First-principles data

An ordered monolayer of the carboxylic acid C7H5F9O2 (R-COOH → RCOO* + ½ H2, R = 1H,1H,2H,2H-perfluorohexyl) on bare Cu(111) surface (packing density 3.04 molecules/nm², 1 per supercell) was studied in optB88-vdW on rev-vdW-DF2 geometries (remark: not checked against measurements), where its reaction energy per molecule (from the uncoated surface and the gas, negative if favourable) equals -1.36 eV.